Formula  Symmetry  Theory  Remark  Calculated exciton binding energy included in the optical gap [eV]
hexagonal Ba3Sr3Bi2N2  P6_3/mmc  the Wannier-Mott model (on r2SCAN's masses and permittivity)  by the Wannier-Mott model  0.02